Formula	System	Functional	Remark	Result
dissociative attachment of a free electron to SbFBr (gas phase, products SbBr⁻ and F)	-	r²SCAN-D4//ωB97X-D3(BJ)	not checked against measurements	Eth (thermochemical, 0 K) 2.83 eV
N on O's site in amorphous InGaZnO4 (cooled at 270 K/ps)	at an O site originally bonded to Ga at 1.82 Å, In at 2.13 Å, In at 2.18 Å	r2SCAN	a learned potential made the glass; not checked against measurements, and a related check on crystals missed; a single hole may be bound too weakly; one site in one model	defect correlation energy U_eff 0.67 eV
non-crystalline In–Ga–Zn oxide with [In]:[Ga]:[Zn] = 3:1:2	O atom (bonded to 4 In at 2.09 to 2.40 Å), pristine, quenched model 6	LAK on r²SCAN geometries	such values missed their lab check; a learned potential made the glass	oxygen-17 quadrupolar coupling C_Q 1.77 MHz
the gas-phase ion-pair formation e⁻ + SeHMe → SeMe⁺ + H⁻ + e⁻	-	r²SCAN-D4//ωB97X-D3(BJ)	not checked against measurements	Eth (thermochemical, 0 K) 11.25 eV
Gd-doped wurtzite AlN with Gd on 33.3% of cation sites	(0001) layer biaxially strained by 0%, one Al32Gd16N48 quasirandom cell, no configurational averaging	PBEsol	not checked against measurements	unit-cell edge length a 3.354 Å; lattice parameter c 5.220 Å
non-crystalline In–Ga–Zn oxide with [In]:[Ga]:[Zn] = 4:2:3	O atom (bonded to 1 In and 2 Ga; 2.94 Å from the defect) at interstitial H (charge -1; as H on metal; nearest metals Zn at 1.7 Å, In at 2.0 Å, Zn at 2.4 Å, Ga at 3.2 Å and In at 3.2 Å)	r2SCAN	such values missed their lab check; a learned potential made the glass; usually not the lowest form at this charge	oxygen-17 quadrupolar coupling C_Q 5.97 MHz; electric field gradient asymmetry parameter 0.59
V_O defect in the vicinity of the interface between HfO2/SiO2 and Si0.5Ge0.5(001) coherently strained to Si	0.1 Å into the amorphous SiO2 from interface 1, the upper (001) face of Si0.5Ge0.5 against SiO2, at a site bonded to 2 Si	r2SCAN	one site in one model; one charge is only metastable; not converged with the cell's size; the same calculation in HSE06 missed its lab check	defect transition level (0/-2) above EV of Si0.5Ge0.5 1.59 eV; defect transition level (-1/-2) above EV of Si0.5Ge0.5 0.77 eV
sphalerite-structure Al0.67Sc0.33N:(Mg,Ti) with 8.33 at.% Mg and 8.33 at.% Ti relative to all cations	no applied stress, one SQS realization with cell contents Al24Sc16Ti4Mg4N48	HSE06 on r²SCAN+rVV10 geometries	not checked against measurements	VBO vs. wurtzite phase, anion-site alignment -0.05 eV; conduction band minimum relative to that of the wurtzite phase, anion-aligned 0.01 eV